First-principles data

r2SCAN predicts that diffusion of interstitial C in rock-salt zirconium nitride (path: the lowest for long-range travel) (remark: not checked against measurements) has a lowest principal value of the saddle's elastic dipole less the ground state's orientation average (positive if it expands the crystal) of -1.7 eV, a middle principal value of the saddle's elastic dipole less the ground state's orientation average (positive if it expands the crystal) of 2.8 eV and a highest principal value of the saddle's elastic dipole less the ground state's orientation average (positive if it expands the crystal) of 2.8 eV.
LAK on r2SCAN geometries predicts that an O atom (bonded to 3 In and 1 Zn at 1.97 to 2.30 Å) in amorphous phase of In-Ga-Zn-O with 2:1:3 cation stoichiometry (defect-free, melt-quenched sample 1) (remark: such values missed their lab check; a learned potential made the glass) has a quadrupole coupling C_Q of ¹⁷O of -1.86 MHz.